Computed values

Q: What does transition-state theory on HSE06-D3(BJ)//r²SCAN+rVV10 give for the reaction N-H* + VCl4 → N-VCl3* + HCl (first ligand exchange) on β-Si<sub>3</sub>N<sub>4</sub>(0001) surface with 6.0 NH<sub>2</sub>/nm² and 6.0 NH/nm² (1.50 nm² cell) (remark: r2SCAN+rVV10 missed its lab check on barriers; a lower path may exist)?
A: The log10 k (s⁻¹) for barrier crossing from the adsorbed state, 400 °C is 6.7.

Q: What does transition-state theory on HSE06-D3(BJ)//r²SCAN+rVV10 with a ωB97M-V cluster correction give for the reaction In-O-H* + SiCl4 → In-O-SiCl3* + HCl (next cycle's ligand exchange; following O-H* + InMe3 → O-InMe2* + CH4 and then O-InMe2* + H2O → O-InMe(OH)* + CH4 and then O-InMe(OH)* + H2O → O-In(OH)2* + CH4; the grafted In is bonded to one O and one OH of the surface) on α-cristobalite SiO2(101) with 4.9 single silanols per nm² (1.63 nm² cell) (remark: r2SCAN+rVV10 missed its lab check on barriers; a lower path may exist; other bonds change too; the starting surface has a lower form)?
A: The log10(k/s⁻¹) for barrier crossing from an intermediate at 100 °C is -4.9, the log10(k/s⁻¹) for barrier crossing from an intermediate at 200 °C is -1.3, the log10(k/s⁻¹) for barrier crossing from an intermediate at 300 °C is 1.1 and the log10(k/s⁻¹) for barrier crossing from an intermediate at 400 °C is 2.8.

Task: estimate the transition-state theory on RPBE//r²SCAN+rVV10 result for the reaction SiHCl2* → SiHCl* + Cl* (decomposition of an adsorbed fragment; the group's Cl moves to a surface Si atom that is bonded to its site, and its Si atom bonds to a surface Si atom that is bonded to its site) at neighbouring atoms of two dimers in one row (Si-SiHCl2 and Si-H) on Si(001)-(2×1) with no spectator adsorbates around the reaction site (2.36 nm² cell) (remark: r2SCAN+rVV10 missed its lab check on barriers; the reference surface isn't in its lowest form; the reference surface relaxed to a lower form).
Answer: log₁₀ of the first-order rate constant for barrier crossing at 400 °C, in s⁻¹ 6.7, log₁₀ of the first-order rate constant for barrier crossing at 600 °C, in s⁻¹ 8.1, log₁₀ of the first-order rate constant for barrier crossing at 800 °C, in s⁻¹ 9.0 and log₁₀ of the first-order rate constant for barrier crossing at 1000 °C, in s⁻¹ 9.6

Q: What does transition-state theory on ωB97M-V//r²SCAN+rVV10 give for the ligand transfer F* + Al(C2H5)3 → C2H5* + AlF(C2H5)2, which hands C2H5 to a top Al atom (originally bonded to 2 O and 2 F) on fluorinated alpha-Al<sub>2</sub>O<sub>3</sub>(0001), 10.2 F/nm² (1.37 nm² cell) (remark: r2SCAN+rVV10 missed its lab check on barriers; a higher saddle may lie on the way; the products lie above the transition state; the starting site has a lower form)?
A: The log10 k (k in s⁻¹) at 150 °C, starting from the adsorbed state is 11.9 and the log10 k (k in s⁻¹) at 250 °C, starting from the adsorbed state is 12.1.

Q: What does transition-state theory on RPBE//r²SCAN+rVV10 give for the etch step (*GeH)(*Si)2Si(OH) + H2O(g) + H2O(g) → (*GeH)(*Si)Si(OH)2 + *SiH + H2O(g) (H2O breaking the Si-Si back bond, with a second H2O as the proton's relay) on Si0.5Ge0.5(100), with OH on each dimer's Si and H on its Ge, on alternate sides of the row (at the Si that starts bonded to O at 1.66, Si at 2.35, Si at 2.36 and Ge at 2.47 Å, whose 2.36 Å bond breaks, 1.22 nm² cell) (remark: r2SCAN+rVV10 missed its lab check on barriers; one random arrangement of the alloy)?
A: The log₁₀ of the surface reaction rate constant k (s⁻¹) from the adsorbed state at 25 °C is -22.4, the log₁₀ of the surface reaction rate constant k (s⁻¹) from the adsorbed state at 250 °C is -8.3 and the log₁₀ of the surface reaction rate constant k (s⁻¹) from the adsorbed state at 600 °C is -0.8.

Task: estimate the transition-state theory on HSE06-D3(BJ)//r²SCAN+rVV10 with a ωB97M-V cluster correction result for the reaction Ge-H* + WF6 → Ge-F* + WHF5 (ligand's swap with surface hydrogen) on Ge(100)-(2×1), with one H on each dimer atom (1.28 nm² cell) (remark: not checked against measurements; a higher saddle may lie on the way; the products lie above the transition state).
Answer: log10 k (s⁻¹) for barrier crossing from the adsorbed state, 300 °C 2.2 and log10 k (s⁻¹) for barrier crossing from the adsorbed state, 400 °C 3.6

Task: estimate the transition-state theory on r²SCAN+rVV10 result for the reaction N-TiBr3* + NH3 → N-TiBr2(NH2)* + HBr (co-reactant's ligand exchange; following N-H* + TiBr4 → N-TiBr3* + HBr; the grafted Ti is bonded to one N and two NH of the surface) on NH-terminated TiN(111) with NH at every N site of the next layer (0.93 nm² cell) (remark: this method missed its lab check on barriers; a higher saddle may lie on the way; a lower path may exist; the products lie above the transition state).
Answer: log10 k (s⁻¹) for barrier crossing from the adsorbed state, 300 °C -1.4 and log10 k (s⁻¹) for barrier crossing from the adsorbed state, 400 °C 0.6